Calculated properties

DD-PBE0 on HSE06 geometries gives interstitial Mn (Mnᵢ) in diamond cubic silicon (charge +2, spin 5/2, about Td symmetry, nucleus: Si with 4 Si at 2.35 to 2.43 Å and 1 Mn at 2.48 Å, 2.48 Å from the atom with the most spin, mean of 4 alike) (remark: the isotropic part lacks core polarization) a Si-29 contact hyperfine constant of 3.81 MHz and a b(²⁹Si) (A∥ = a + 2b) of 1.16 MHz.